DFT results

| compound | space group | system | method | wave-like tunneling fraction of the lattice thermal conductivity at 300 K from the Boltzmann transport equation in r2SCAN with the mass of one element altered [%] | four-phonon contribution to the total scattering rate of heat-carrying phonons at 300 K with one element's mass modified (BTE, r2SCAN) [%] | mean free path Λ_50 at which the normalized cumulative κ_lat reaches 0.5 (r²SCAN BTE, one element's mass modified, T = 300 K) [nm] | a-axis lattice thermal conductivity κ_lat at 300 K with mass substitution on one element (r2SCAN, phonon BTE) [W m-1 K-1] | phonon thermal conductivity along the b axis at T = 300 K from r²SCAN Boltzmann transport calculations with the mass of one atomic species modified [W m-1 K-1] | c-axis lattice thermal conductivity at 300 K from the Boltzmann transport equation in r2SCAN with the atomic mass of one element altered [W m-1 K-1] |
|---|---|---|---|---|---|---|---|---|---|
| AgCu₂TaSe₄ | P-42m, No. 111 | temperature: 300, mass of: Ag, mass: 300.0 | Boltzmann equation in r2SCAN+rVV10, with Ag's mass set to 300 | 2.00 | 16.0 | 121.8 | 2.69 | 2.69 | 2.34 |
| Sc₃AlO₆ | R-3, No. 148 | temperature: 300, grain: 20, mass of: Sc, mass: 175.0 | Boltzmann equation in r2SCAN, with Sc's mass set to 175 | 3.84 | 2.5 | 121.1 | 14.05 | 14.05 | 12.12 |
| SiTe | Cmc2₁, No. 36 | temperature: 300, mass of: Si, mass: 72.6 | Boltzmann equation in r2SCAN+D4, with Si's mass set to 72.6 | 0.26 | 10.6 | 41.2 | 12.61 | 1.20 | 12.65 |
| Mg₄Se₃S | R3m, No. 160 | temperature: 300, mass of: Mg, mass: 87.6 | Boltzmann equation in r2SCAN+rVV10, with Mg's mass set to 87.6 | 1.35 | 13.3 | 83.7 | 12.00 | 12.00 | 9.96 |
| Cu2ZnSiTe3S | Cm | temperature: 300, mass of: Te, mass: 79.0 | Boltzmann equation in r2SCAN, with Te's mass set to 79 | 1.47 | 9.6 | 225.2 | 5.55 | 5.97 | 5.74 |
| Na₃Zn₂SbO₆ | C2/m, No. 12 | temperature: 300, mass of: Na, mass: 6.9 | Boltzmann equation in r2SCAN, with Na's mass set to 6.9 | 9.88 | 6.5 | 23.4 | 6.24 | 5.98 | 4.61 |
| Hg₂Ge₂AsP₃ | C2, No. 5 | temperature: 300, mass of: Hg, mass: 112.4 | Boltzmann equation in r2SCAN+rVV10, with Hg's mass set to 112.4 | 2.46 | 22.1 | 64.2 | 2.81 | 2.71 | 3.02 |
| HgGa₄Sb₄Te | R3m, No. 160 | temperature: 300, mass of: Hg, mass: 69.7 | Boltzmann equation in r2SCAN, with Hg's mass set to 69.7 | 2.75 | 25.9 | 30.6 | 5.67 | 5.67 | 2.25 |
| Cs₂Mg₃Te₄ | Ibam, No. 72 | temperature: 300, mass of: Mg, mass: 112.4 | Boltzmann equation in r2SCAN+rVV10, with Mg's mass set to 112.4 | 13.00 | 14.4 | 14.2 | 0.88 | 0.79 | 0.56 |
| calcium ferrite-type CaAl₂O₄ | Pnma, No. 62 | temperature: 300, mass of: Al, mass: 69.7 | Boltzmann equation in r2SCAN, with Al's mass set to 69.7 | 5.76 | 2.5 | 35.6 | 9.69 | 16.89 | 9.46 |
| MgZn₂Se₃ | Imm2, No. 44 | temperature: 300, mass of: Se, mass: 45.9 | Boltzmann equation in r2SCAN+rVV10, with Se's mass set to 45.9 | 0.84 | 12.1 | 226.5 | 14.20 | 11.82 | 12.01 |
| InS | P6₃/mmc, No. 194 | temperature: 300, mass of: In, mass: 69.7 | Boltzmann equation in r2SCAN+rVV10, with In's mass set to 69.7 | 0.31 | 16.4 | 81.0 | 19.07 | 19.07 | 2.48 |
| Sr₆HfSe₈ | Fm-3m, No. 225 | temperature: 300, grain: 20, mass of: Se, mass: 35.0 | Boltzmann equation in r2SCAN, with Se's mass set to 35 | 5.10 | 6.1 | 61.3 | 3.61 | 3.61 | 3.61 |
| Cs2Zn3SnP4 | C222 | temperature: 300, mass of: Cs, mass: 1.0 | Boltzmann equation in r2SCAN+rVV10, with Cs's mass set to 1 | 6.00 | 7.0 | 43.9 | 2.24 | 3.45 | 3.30 |
| BaTa₂O₆ | Cmcm, No. 63 | temperature: 300, mass of: Ta, mass: 92.9 | Boltzmann equation in r2SCAN, with Ta's mass set to 92.9 | 30.75 | 9.6 | 5.0 | 4.83 | 1.74 | 1.70 |
| Cd₂SeS | Pna2₁, No. 33 | temperature: 300, mass of: Cd, mass: 24.3 | Boltzmann equation in r2SCAN, with Cd's mass set to 24.3 | 2.45 | 16.7 | 102.2 | 5.85 | 5.76 | 6.85 |
| MgCd₂S₃ | Cmc2₁, No. 36 | temperature: 300, mass of: S, mass: 79.0 | Boltzmann equation in r2SCAN+rVV10, with S's mass set to 79 | 1.91 | 18.6 | 95.3 | 4.64 | 5.08 | 5.59 |
| Li₂HfN₂ | P-3m1, No. 164 | temperature: 300, mass of: Li, mass: 1.0 | Boltzmann equation in r2SCAN, with Li's mass set to 1 | 1.19 | 8.6 | 68.8 | 23.88 | 23.88 | 10.67 |
| CuMg₂GaTe₄ | I-42m, No. 121 | temperature: 300, mass of: Te, mass: 79.0 | Boltzmann equation in r2SCAN, with Te's mass set to 79 | 2.00 | 17.0 | 111.0 | 6.87 | 6.87 | 5.94 |
| β-Sr₂SiO₄ | - | temperature: 300, mass of: Sr, mass: 18.4 | Boltzmann equation in r2SCAN, with Sr's mass set to 18.4 | 23.81 | 14.3 | 16.4 | 2.46 | 3.66 | 2.48 |
| Al₂BiAs | I-42d, No. 122 | temperature: 300, mass of: As, mass: 121.8 | Boltzmann equation in r2SCAN+rVV10, with As's mass set to 121.8 | 0.60 | 11.9 | 263.7 | 21.56 | 21.56 | 18.66 |
| hexagonal InGaO₃ | - | temperature: 300, grain: 20, mass of: In, mass: 42.3 | Boltzmann equation in r2SCAN, with In's mass set to 42.3 | 1.62 | 3.5 | 56.0 | 26.52 | 26.52 | 21.77 |
| Lu₂O₂(O₂) | C2/m, No. 12 | temperature: 300, mass of: O, mass: 175.0 | Boltzmann equation in r2SCAN, with O's mass set to 175 | 1.41 | 4.4 | 25.6 | 9.60 | 8.29 | 9.17 |
| Y6TeO12 | R-3 | temperature: 300, mass of: Te, mass: 96.0 | Boltzmann equation in r2SCAN, with Te's mass set to 96 | 6.77 | 6.3 | 49.0 | 5.69 | 5.69 | 7.43 |
| clinopyroxene MgGeO₃ | C2/c, No. 15 | temperature: 300, mass of: Mg, mass: 112.4 | Boltzmann equation in r2SCAN, with Mg's mass set to 112.4 | 4.00 | 4.0 | 94.8 | 7.87 | 8.77 | 10.41 |
| Be₂TeS | I-42d, No. 122 | temperature: 300, grain: 20, mass of: S, mass: 127.6 | Boltzmann equation in r2SCAN, with S's mass set to 127.6 | 0.96 | 5.4 | 133.6 | 52.49 | 52.49 | 50.83 |
| defect chalcopyrite ZnAl₂Se₄ | - | temperature: 300, grain: 20, mass of: Zn, mass: 112.4 | Boltzmann equation in r2SCAN, with Zn's mass set to 112.4 | 1.00 | 7.0 | 136.7 | 7.30 | 7.30 | 8.21 |
| CuMg₂GaSe₄ | I-42m, No. 121 | temperature: 300, mass of: Se, mass: 32.1 | Boltzmann equation in r2SCAN, with Se's mass set to 32.1 | 2.86 | 16.0 | 114.6 | 5.73 | 5.73 | 5.08 |
| CuGa2AsTe2 | I-4m2 | temperature: 300, mass of: Te, mass: 70.0 | Boltzmann equation in r2SCAN, with Te's mass set to 70 | 0.98 | 10.6 | 212.2 | 14.79 | 14.79 | 10.04 |
| LiLuTeS | P3m1, No. 156 | temperature: 300, mass of: S, mass: 79.0 | Boltzmann equation in r2SCAN, with S's mass set to 79 | 0.58 | 10.7 | 59.6 | 9.13 | 9.13 | 4.41 |
| Ra4OF6 | P42/nmc | temperature: 300, mass of: Ra, mass: 40.1 | Boltzmann equation in r2SCAN, with Ra's mass set to 40.1 | 11.40 | 9.4 | 22.2 | 4.84 | 4.84 | 4.26 |
| KIrSe2 | R-3m | temperature: 300, mass of: K, mass: 133.0 | Boltzmann equation in r2SCAN, with K's mass set to 133 | 0.96 | 19.9 | 16.8 | 7.60 | 7.60 | 1.89 |